First-principles data

Within DFT-LDA, the gold lead aluminum arsenide AuPbAlAs$_2$ (Pmmm) is found to have a DOS within ~0.2 eV of E$_F$ of 0.344 states/eV per atom.
Within DFT-LDA, Ti3P2Te3 (P-62m) (on the lattice of Ti3P2Se3) is found to have a DOS within ~0.2 eV of E$_F$ of 0.578 states/eV per atom.